{"formula": "Zn32O16SeS15", "sg": "I-4, No. 82", "xc": "r2SCANh", "formation energy [eV/atom]": -1.27}
{"formula": "Y12Bi3PO28", "sg": "C2/m", "xc": "r2SCANh", "magnetic moment [μB/atom]": 0.00}